Calculated properties

| Crystal | Symmetry | System | Method | Remark | Result |
|---|---|---|---|---|---|
| Ge$_2$SiN$_4$ | R3m | neutral point defect $\mathrm{V_{Ge}}$ (6-fold site), 28-atom supercell, referenced to the pure elements | r²SCAN+rVV10 | - | formation energy 7.1 eV |
| AuCu$_2$Sn$_3$ | C2/m | - | PET-OMAD-S (machine-learned potential) | - | formation energy -0.1 eV/atom |
| ZnCd2Hg3S3Te3 | Cm | (010) surface, 19.5 Å film | DFT (PBEsol) | - | calculated smallest direct gap 0.169 eV |
| ordered Mg$_{0.75}$Zn$_{0.25}$S | Pm$\bar{3}$m | - | DFT (PBE) | - | lattice constant a 5.195 Å |
| CuPt-type In$_{0.5}$Al$_{0.5}$P | - | point defect $\mathrm{Ge_{In}}$, substitution level 1/7 | DFT (PBE) | - | substitution energy 1.0 eV |
| SnOS | P213 | (001) surface, 8.6 Å film | HSEsol | - | calculated smallest direct gap 1.582 eV |
| InGa$_2$Al$_2$As$_5$ (010) surface | Imm2 | 4.0 Å thick film | DFT-LDA | - | mean distance to the nearest neighbour 2.402 Å; distance between the film's outermost nuclei 2.919 Å; shortest distance between two atoms 2.376 Å |
| ordered Mg$_{0.5}$Zn$_{0.5}$O | P$\bar{4}$m2 | point defect $\mathrm{Sn_{Zn}}$, substitution level 1/8 | DFT (PBE) | - | substitution energy 1.6 eV |
| HfZr2N3 | I4/mmm | (001) surface, 6.9 Å film | WC | - | density of states within about 0.2 eV of the Fermi level 0.328 states/eV per atom |
| Ga5AlP3As3 | P1 | Sn substituting for As (next to 4 Ga), 1 in 9 | DFT (PBEsol) | - | lattice constant a 3.925 Å; lattice constant b 7.913 Å; lattice constant c 8.845 Å; mean distance from the doped site to its 4 nearest neighbours 2.554 Å; change in volume per atom 1.370 % |
| Na$_3$LiC$_2$O$_6$ | Cm | - | DFT (PBEsol) | doubtful: the cell and its end members may not have kept one structure | energy of mixing from Na2CO3 and Li2CO3 in the C2/m structure 24.80 meV/atom |
| rock salt PbSe (001) surface | - | 18.5 Å thick film | WC | doubtful: it includes the strain energy of another functional's geometry | surface energy 0.3 J/m2 |
| ordered Sc$_{0.5}$Al$_{0.5}$N (010) surface | Pna2$_1$ | 3.4 Å thick film | r²SCAN+rVV10 | - | electron affinity 2.1 eV |
| zinc blende HfC | - | neutral point defect $\mathrm{V_{Hf}}$, 32-atom simulation cell | DFT (PBEsol) | doubtful: the moment doesn't fit the electron count, so bands are partly filled on this k-mesh | net spin moment of the cell 2.175 μB; largest spin moment on one atom 0.153 μB |
| NbSiC$_2$ | R3m | - | optB88-vdW | - | density of states within about 0.4 eV of the Fermi level 0.418 states/eV per atom |
| nantokite (CuCl) | - | (110) surface, 11.5 Å thick film | DFT-LDA | doubtful: the cells may differ in a second way, such as a distortion that only some of them made, so their differences needn't come from the stated change | ionization potential 5.7 eV |
| HfPtSSe$_3$ | Pm | neutral point defect $\mathrm{S_{Pt}}$, 24-atom simulation cell | PBE+D3(BJ) | - | mean outward shift of the defect site's first shell of neighbours 0.016 Å; largest shift of a host atom 0.120 Å |
| rock salt YBi (001) surface | Fm$\bar{3}$m | 6.3 Å thick film | DFT (PBE) | - | work function 4.0 eV |
| WMoIrCo$_5$ | Amm2 | - | r2SCAN meta-GGA | - | density of states within about 0.4 eV of the Fermi level 0.642 states/eV per atom; spin polarisation near the Fermi level -0.17 %; largest spin moment on one atom 1.135 μB |
| rock salt BaS | - | point defect $\mathrm{P_{S}}$, substitution level 1/16 | PET-OMat-S (machine-learned potential) | - | substitution energy 2.9 eV |
| In$_2$GaAlO$_6$ | P$\bar{6}$m2 | neutral point defect $\mathrm{Cu_{i}}$, 30-atom supercell, referenced to the pure elements | DFT (PBEsol) | - | formation energy 3.9 eV |
| ordered In$_{0.5}$Ga$_{0.5}$Sb (11$\bar{2}$0) surface | P3m1 | 6.8 Å thick film | HSE06 hybrid DFT | - | electron affinity 4.2 eV |
| ordered PbS$_{0.5}$Se$_{0.5}$ (110) surface | P4/mmm | 6.1 Å thick film | DFT (PBE) | - | mean distance to the nearest neighbour 2.748 Å; distance between the film's outermost nuclei 2.857 Å; shortest distance between two atoms 2.681 Å |
| MoP | P3m1 | Bi substituting for P, 1 in 18 | DFT (PBE) | - | substitution energy 4.5 eV |